DFT results

Within PBEsol ΔSCF on r2SCAN+rVV10 geometries, a surface Si atom (bonded to H and 2 Si, and to O of the adsorbate; 0.2 Å above the adsorbate-free surface's top heavy atom) beside reacted N2O (split into N2 (with no bond to the surface) and O (on Si)) on Si(111), with one H on each top Si atom (coverage 0.87 per nm²) (remark: other products may be lower) is found to have a Si 2p3/2 core ionization energy (relative to the vacuum level of the surface with no adsorbate, calibrated using one experimental peak) of 104.85 eV and a Si 2p3/2 BE shift from the substrate signal of 0.73 eV.
A surface Si atom (bonded to 3 O, and to O of the adsorbate; 3.3 Å below the adsorbate-free surface's top heavy atom) beside reacted acetone (inserted into a surface Si-O bond) on amorphous SiO2 with 4.1 F per nm² (coverage 0.69 per nm²) was studied in PBEsol ΔSCF on r2SCAN+rVV10 geometries (remark: its lab check passed, but had no case like this; one small patch, and a learned potential made the glass; the surface is metastable, as it has a lower form; other products may be lower), where its Si 2p3/2 core ionization energy (relative to the vacuum level of the surface with no adsorbate, calibrated using one experimental peak) equals 108.88 eV and its Si 2p3/2 BE shift from the substrate signal equals -0.37 eV.